Computed values

Li2BaAs2 [No. 139]; PBE; net magnetic moment 0.0 μB per atom
Hg9Te7 [P3m1]; r2SCAN; density 8.09 g/cm³; energy above competing phases 45 meV/atom; cohesive energy 1.38 eV/atom; states at Fermi level 0.14 per eV per atom
RbNaIn2Te4 [No. 125]; r2SCAN; volume 35 Å³ per atom
ordered In0.5Ga0.5F2 [No. 127]; r²SCAN+rVV10; volume 14 Å³ per atom
PrRu2Ga2B [No. 123]; PBE; density 8.27 g/cm³; energy above competing phases -92 meV/atom; states at Fermi level 0.33 per eV per atom
CuCo3PtCrS8 [Cm]; r2SCAN; formation energy -0.6 eV per atom
BaNi2Si4 [I4/mmm]; PBE; net magnetic moment 0.0 μB per atom
ZnAl7 [No. 225]; PBEsol; volume 16 Å³ per atom
Ti3VNi3 [P-6m2]; r2SCAN; density 6.60 g/cm³; energy above competing phases 77 meV/atom; cohesive energy 4.94 eV/atom; states at Fermi level 0.83 per eV per atom
double perovskite Ca2ZnWO6; r2SCAN; density 6.07 g/cm³; energy above competing phases 11 meV/atom; cohesive energy 5.77 eV/atom
NbVSe4 [No. 187]; r2SCAN; formation energy -0.9 eV per atom
CaCu3Ir4O12 [No. 204]; r2SCAN (remark: the magnetic order is undecided); net magnetic moment 0.0 μB per atom